At the optB88-vdW//rev-vdW-DF2 level, a (111) slab of Ni₂Si (nickel silicide) (Pnma, #62) (outer planes as cut: Ni/Ni/Ni/Ni at depths of 0.0/0.2/0.3/0.4 Å, axes: 5.0 × 3.7 × 7.0 Å) (remark: not checked against measurements) shows a work function of 5.0 eV. When Ni2Si (Pnma) is measured, the work function is 4.94 eV.

At the r2SCAN meta-GGA level, polar orthorhombic Hf₀.₅Zr₀.₅O₂ (space group 29) with cation-site Bi at 12.5% and compensating O vacancies on 3.12% of the O sublattice (fully relaxed, one Hf₁₄Zr₁₄Bi₄O₆₂ SQS, lowest unconstrained polarization switching pathway found for 32 f.u.) (remark: not checked against measurements) shows a switching barrier Eb of 25.7 meV per formula unit.

At the DFT-LDA level, rutile TiO₂ codoped with 1 Al_Ti and 1 F_O per 8 f.u. (film orientation: (110), biaxial strain: 0%, space group: Cm, configuration: lowest in energy found, axes: ideal rutile cell with a ≤ b) (remark: not checked against measurements; the cell is polar, so this may be a frozen ferroelectric's response; undoped rutile TiO2 comes out much too soft; includes local shifts around the defects) shows a point-charge polarization with formal ionic charges of 9.0 μC/cm².

At the PBE0-D3(BJ)//ωB97X-D3(BJ) level, the gas-phase ion-pair formation e⁻ + GaMe(iPr) → GaMe⁺ + iPr⁻ + e⁻ (remark: not checked against measurements) shows a thermochemical threshold at 0 K of 9.15 eV.

According to HSE06 on r²SCAN+rVV10 geometries, tetragonal (P42/nmc) HfO2 with Sr on 6.25% of the cation sites and compensating vacancies on 3.12% of the O sites (clamped to the polar phase's (001) plane at 0% biaxial strain, in its own lowest orientation, one quasi-random Hf30Sr2O62 cell) (remark: not checked against measurements; the tetragonal cell is distorted, and is tetragonal only on average) has a computed band-gap energy (counting any defect levels) of 5.8 eV.

At the ωB97M-V//r²SCAN+rVV10 level, SiMe3(OEt) adsorbed on amorphous SiO2 with 2.1 OSiMe3 and 2.1 OH per nm² (molecular adsorbate, areal density 0.69 nm⁻²) (remark: not checked against measurements; one small patch, and a learned potential made the glass; the surface is metastable, as it has a lower form) shows a binding energy to the surface (negative if bound) of -1.10 eV.

According to r²SCAN+rVV10, the reaction Al-O + HF → Al-F + H-O of one molecule with one Al-O bond in vitreous HfAl₂O₅ (3-bond average, typical sites) (remark: this method missed its lab check on reaction energies; a learned potential made the glass; the search is unsure in glasses with a metal; many such bonds gave no path; at some sites the attacked bond doesn't fully break) has a ΔE_rxn (vs. free molecule + empty glass, negative = favourable) of -0.35 eV.

At the RPBE//rev-vdW-DF2 level, an adlayer of AlF on Al-terminated Al3Ta(110) (1.4 nm² cell) (remark: not checked against measurements; at best metastable in rev-vdW-DF2; lies above a mixture of thinner and denser layers in rev-vdW-DF2) shows an adsorption energy per adsorbate averaged over the adlayer, 6.5 per square nanometre, negative if bound of -1.47 eV.